First-principles data

## AuBO$_2$ in Cc
r²SCAN results
conduction-band effective mass: 1.67 mₑ

## Ta$_4$Sr$_2$Ca$_3$Ba$_3$O$_{18}$ in P-6
r²SCAN results
conduction-band effective mass: 2.27 mₑ

## Cu$_2$BaGeSe$_4$ in I222
r²SCAN+rVV10 results
remark: doubtful: the gap is so narrow that the bands may be inverted
conduction-band effective mass: 0.35 mₑ

## RhTlF$_6$ in R-3
N12 results
remark: doubtful
conduction-band effective mass: 3.46 mₑ

## RhLaLiSb in F-43m
r²SCAN results
conduction-band effective mass: 0.44 mₑ

## GaAgSiSe$_4$ in I-4
HSE results
conduction-band effective mass: 0.21 mₑ

## Cu$_2$AgFrTeSe in Cm, 1 + 1 superlattice
TASK results
conduction-band effective mass: 0.56 mₑ

## Mg$_3$CaH$_4$N$_4$ in P2
r²SCAN+rVV10 results
conduction-band effective mass: 0.32 mₑ

## Sr$_3$BaBr$_4$I$_4$ in I4mm
GGA-PBEsol results
conduction-band effective mass: 0.47 mₑ

## K2OsO2Br3Cl in Fmm2
MS0 results
remark: doubtful
conduction-band effective mass: 7.40 mₑ

## NaIrS2 in R-3m
vdW-DF3-opt1 results
conduction-band effective mass: 0.36 mₑ

## AlGa$_3$In$_4$Sb$_8$ in P-4m2
AK13 results
conduction-band effective mass: 0.04 mₑ

## In$_2$BaO$_4$ in P2$_1$/m
r²SCAN results
conduction-band effective mass: 0.34 mₑ

## Cd$_2$Cs$_2$BrCl$_5$ in Cm
r²SCAN results
conduction-band effective mass: 0.43 mₑ

## Al$_2$STe$_2$ in I4$_1$md
r²SCAN results
conduction-band effective mass: 0.45 mₑ

## ZnSiN$_2$ in P3m1
DFT-LDA results
conduction-band effective mass: 0.27 mₑ

## Sr$_6$Te$_3$S$_2$Se in C2
HSE results
remark: doubtful
conduction-band effective mass: 0.38 mₑ

## HgMg$_4$STe$_4$ in R3m
GGA-PBEsol results
conduction-band effective mass: 0.10 mₑ

## HgAg$_2$SiTe$_4$ in I-42m
mBJ results
conduction-band effective mass: 0.10 mₑ

## SnZn$_2$Se$_4$ in P-42m
AM05 results
remark: doubtful: the gap is so narrow that the bands may be inverted
conduction-band effective mass: 0.08 mₑ

## ordered InP$_{0.4}$Sb$_{0.6}$ in I-4m2
TASK results
conduction-band effective mass: 0.04 mₑ

## Sn$_2$Ge$_2$Se$_2$STe in Pm
rev-vdW-DF2 results
conduction-band effective mass: 0.33 mₑ

## Na$_2$CsI$_3$ in P-3m1
DFT-LDA results
conduction-band effective mass: 0.29 mₑ

## MgCa$_3$AsSe$_2$Cl in Immm
GGA-PBEsol results
conduction-band effective mass: 0.23 mₑ

## Sn$_3$NO$_4$F$_3$ in R3
GGA-PBEsol results
conduction-band effective mass: 1.89 mₑ

## Bi$_2$Ca$_2$SrBaO in I4mm
MS2 results
conduction-band effective mass: 0.14 mₑ

## Ga$_2$CdZn$_3$P$_2$N$_8$ in P1
r²SCAN results
conduction-band effective mass: 0.28 mₑ

## TaLiO$_2$ in P6$_3$/mmc
AK13 results
conduction-band effective mass: 1.73 mₑ

## Sc3YAl2N6 in P-3m1
TASK results
conduction-band effective mass: 0.36 mₑ

## BaSr2TiSn2O9 in P3m1
HSE results
conduction-band effective mass: 0.53 mₑ

## ScAuS2 in R3m
EV93 results
conduction-band effective mass: 0.49 mₑ

## Sn2SiC3 in Imm2
GGA-PBEsol results
remark: doubtful
conduction-band effective mass: 0.30 mₑ